{"formula": "interstitial H in amorphous In-Ga-Zn-O with an In:Ga:Zn atomic ratio of 1:1:4", "case": "mean over samples, Fermi level at the conduction band minimum, against ½H2", "xc": "r2SCAN", "remark": "a learned potential made the glass; not checked against measurements", "formation energy at the most stable site (charge +1) [eV]": -1.13, "formation energy at the most stable site (charge -1, counting only the hydride at -1) [eV]": 0.78}
{"formula": "oxygen vacancy in amorphous In–Ga–Zn–O (In:Ga:Zn = 1:1:2)", "case": "162-atom sample no. 2, Fermi level at the conduction band minimum, against ½O2", "xc": "HSE06", "remark": "a learned potential made the glass; not checked against measurements", "formation energy at the most stable site (charge +2) [eV]": 2.20, "formation energy at the most stable site (charge 0) [eV]": 2.58}
{"formula": "interstitial H in amorphous In-Ga-Zn-O with an In:Ga:Zn atomic ratio of 4:1:1", "case": "mean over samples, Fermi level at the conduction band minimum, against ½H2", "xc": "HSE06 (relaxed in HSE06)", "remark": "a learned potential made the glass; not checked against measurements", "formation energy at the most stable site (charge +1) [eV]": -1.40, "formation energy at the most stable site (charge -1, counting only the hydride at -1) [eV]": 0.69}
{"formula": "amorphous InGaZnO4 with an O vacancy, quenched at a rate of 3 K/ps", "case": "168-atom sample no. 8, Fermi level at the conduction band minimum, against ½O2", "xc": "HISS", "remark": "a learned potential made the glass; not checked against measurements", "formation energy at the most stable site (charge 0) [eV]": 2.94}
{"formula": "oxygen vacancy in amorphous mixed In–Zn oxide, metal ratio In:Zn = 1:3", "case": "153-atom sample no. 2, Fermi level at the conduction band minimum, against ½O2", "xc": "r2SCAN", "remark": "a learned potential made the glass; not checked against measurements", "formation energy at the most stable site (charge +2) [eV]": 1.48, "formation energy at the most stable site (charge 0) [eV]": 2.95}
{"formula": "interstitial H in amorphous In-Ga-Zn oxide (In:Ga:Zn = 1:3:2)", "case": "168-atom sample no. 5, Fermi level at the conduction band minimum, against ½H2", "xc": "DD-PBE0", "remark": "a learned potential made the glass; not checked against measurements", "formation energy at the most stable site (charge +1) [eV]": -0.35, "formation energy at the most stable site (charge -1, counting only the hydride at -1) [eV]": 0.14}
{"formula": "H interstitial in amorphous In2O3", "case": "180-atom sample no. 3, Fermi level at the conduction band minimum, against ½H2", "xc": "HSE06", "remark": "a learned potential made the glass; not checked against measurements", "formation energy at the most stable site (charge +1) [eV]": -1.75, "formation energy at the most stable site (charge -1, counting only the hydride at -1) [eV]": 1.29}
{"formula": "interstitial H in amorphous In-Ga-Zn-O with an In:Ga:Zn atomic ratio of 5:1:6", "case": "162-atom sample no. 2, Fermi level at the conduction band minimum, against ½H2", "xc": "HSE06", "remark": "a learned potential made the glass; not checked against measurements; includes a lasting rearrangement of the glass", "formation energy at the most stable site (charge -1, as a hydroxyl beside two trapped electrons) [eV]": 0.13}
{"formula": "H_i defect in amorphous Ga-Zn oxide, cation ratio Ga:Zn = 5:1", "case": "174-atom sample no. 7, Fermi level at the conduction band minimum, against ½H2", "xc": "DD-PBE0", "remark": "a learned potential made the glass; not checked against measurements; includes a lasting rearrangement of the glass", "formation energy at the most stable site (charge -1, as a hydroxyl beside two trapped electrons) [eV]": -0.40}
{"formula": "H_i defect in amorphous In-Ga oxide, cation ratio In:Ga = 1:1", "case": "mean over samples, Fermi level at the conduction band minimum, against ½H2", "xc": "HSE06", "remark": "a learned potential made the glass; not checked against measurements", "formation energy at the most stable site (charge +1) [eV]": -1.15, "formation energy at the most stable site (charge -1, counting only the hydride at -1) [eV]": 0.90}
{"formula": "H_i defect in amorphous In-Zn oxide, cation ratio In:Zn = 5:1", "case": "174-atom sample no. 5, Fermi level at the conduction band minimum, against ½H2", "xc": "HISS", "remark": "a learned potential made the glass; not checked against measurements", "formation energy at the most stable site (charge +1) [eV]": -1.34, "formation energy at the most stable site (charge -1, counting only the hydride at -1) [eV]": 0.47}
{"formula": "H_i defect in amorphous Ga-Zn oxide, cation ratio Ga:Zn = 2:1", "case": "168-atom sample no. 4, Fermi level at the conduction band minimum, against ½H2", "xc": "HISS", "remark": "a learned potential made the glass; not checked against measurements; includes a lasting rearrangement of the glass", "formation energy at the most stable site (charge -1, as a hydroxyl beside two trapped electrons) [eV]": -0.21}
{"formula": "interstitial H in amorphous In-Ga-Zn-O with an In:Ga:Zn atomic ratio of 2:1:2", "case": "161-atom sample no. 5, Fermi level at the conduction band minimum, against ½H2", "xc": "HSE06", "remark": "a learned potential made the glass; not checked against measurements", "formation energy at the most stable site (charge +1) [eV]": -1.31, "formation energy at the most stable site (charge -1, counting only the hydride at -1) [eV]": 0.60}
{"formula": "interstitial H in amorphous In-Ga-Zn-O with an In:Ga:Zn atomic ratio of 1:4:1", "case": "174-atom sample no. 1, Fermi level at the conduction band minimum, against ½H2", "xc": "HSE06", "remark": "a learned potential made the glass; not checked against measurements; includes a lasting rearrangement of the glass", "formation energy at the most stable site (charge -1, as a hydroxyl beside two trapped electrons) [eV]": 0.01}
{"formula": "oxygen vacancy in amorphous In–Ga–Zn–O (In:Ga:Zn = 3:1:1)", "case": "168-atom sample no. 5, Fermi level at the conduction band minimum, against ½O2", "xc": "r2SCAN", "remark": "a learned potential made the glass; not checked against measurements", "formation energy at the most stable site (charge +2) [eV]": 1.93, "formation energy at the most stable site (charge 0) [eV]": 2.63}
{"formula": "an O vacancy in amorphous In-Zn oxide (In:Zn = 1:5)", "case": "150-atom sample no. 6, Fermi level at the conduction band minimum, against ½O2", "xc": "HISS", "remark": "a learned potential made the glass; not checked against measurements; corrected for the glass's own relaxation", "formation energy at the most stable site (charge +2) [eV]": 2.88, "formation energy at the most stable site (charge 0) [eV]": 2.76}
{"formula": "oxygen vacancy in amorphous In–Ga–Zn–O (In:Ga:Zn = 1:3:6)", "case": "mean over samples, Fermi level at the conduction band minimum, against ½O2", "xc": "HISS", "remark": "a learned potential made the glass; not checked against measurements", "formation energy at the most stable site (charge +2) [eV]": 3.48, "formation energy at the most stable site (charge 0) [eV]": 2.86}